DFT results

Calculations on an InGa3N2As2(11-20) slab in P3m1 (3.6 Å thick layer) with HSE06 yield an ionisation energy of 5.87 eV.
Calculations on a MgCd2Hg2Te5(11-20) slab in R3m (6.9 Å thick layer) with r2SCAN yield an ionisation energy of 5.38 eV.
Calculations on a Rb2CuVS4(010) slab in Fddd (9.9 Å thick layer) with HSE12s yield an ionisation energy of 5.04 eV.
Calculations on a SrZnCl4(001) slab in I41/a (3.6 Å thick layer) with r2SCAN yield an ionisation energy of 7.82 eV.
With PBEsol, we obtain for the (100) surface of InAl4Sb5 in I-4 (4.9 Å film) an ionisation energy of 4.46 eV.
Calculations on a ThNiPb(110) slab in F-43m (13.9 Å thick layer) with LDA yield an ionisation energy of 3.75 eV.
Calculations on a Pb4SnSe2Te3(010) slab in Imm2 (6.3 Å thick layer) with HISS yield an ionisation energy of 4.66 eV.
Calculations on a Rb2CaZn2S4(010) slab in C2/m (5.9 Å thick layer) with PBEsol yield an ionisation energy of 3.60 eV.
Calculations on a 2D slab of epsilon-indium(II) selenide in P-6m2 (thickness of 2 layers) with SCAN yield an ionisation energy of 5.87 eV.
With PBEsol, we obtain for a (100) surface slab of Na3H2I (ca. 9 Å thick, in the ordered crystal's own setting, outermost Na sites occupied by K) an ionisation energy of 4.01 eV.
With PBEsol, we obtain for a SrMn2F6(10-11) slab in P-31m (7.0 Å thick layer) an ionisation energy of 4.41 eV.
Calculations on a (100) surface slab of RbCaSb (thickness ≈ 11 Å, Mg substituted for the outermost Ca) with HSE06 yield an ionisation energy of 4.06 eV.
Calculations on a BeHgS2(11-20) slab in R3m (9.3 Å thick layer) with LDA+SOC yield an ionisation energy of 5.91 eV.
With HISS, we obtain for a (001) film of PaCl4 (about 8 Å thick, with I for the outermost Cl) an ionisation energy of 6.88 eV.
With PBEsol, we obtain for a gallium(III) arsenate(110) slab in C2221 (15.0 Å thick layer) an ionisation energy of 8.55 eV.
Calculations on a ScAlN2(11-20) slab in P3m1 (8.3 Å thick layer) with optB88-vdW yield an ionisation energy of 4.43 eV.
Calculations on the (001) surface of LiCrGe2O6 in C2/c (5.1 Å film) with r2SCAN yield an ionisation energy of 6.24 eV.
With vdW-DF2, we obtain for a 2D slab of InCrS3 an ionisation energy of 6.42 eV.
Calculations on a BaCuAs(100) slab in I41md (4.4 Å thick layer) with HSE06 yield an ionisation energy of 1.82 eV.
Calculations on a SnHg3Se4(010) slab in Pmn21 (15.0 Å thick layer) with HISS+SOC yield an ionisation energy of 5.20 eV.
Calculations on a RbKSb2S4(100) slab in C2 (7.6 Å thick layer) with AM05 yield an ionisation energy of 3.88 eV.
Calculations on a 2D slab of Y2CI2 in P-3m1 (thickness of 2 layers) with r2SCAN+rVV10 yield an ionisation energy of 5.33 eV.
Calculations on a Cs3Rb2AuBi2(10-10) slab in R-3m (5.5 Å thick layer) with HISS yield an ionisation energy of 1.78 eV.
With PBEsol, we obtain for a monoclinic zinc molybdenum oxide(001) slab (4.9 Å thick layer) an ionisation energy of 7.84 eV.